Calculated properties

We ran AM05 on rhombohedral barium metatitanate (+2% biaxial strain in the (0001) plane, other dimensions held) and found that its hole conductivity effective mass (directional harmonic mean) is 1.394 m₀, its E_strain is 8.824 meV atom⁻¹ and its half-trace of the in-plane stress tensor (compression negative) is 5.480 GPa.

When orthorhombic GeTi2O6 [#21] (on the lattice of GeHf2O6) is calculated with GGA-PBE (remark: doubtful), the hole conductivity effective mass (directional harmonic mean) is 2.585 m₀.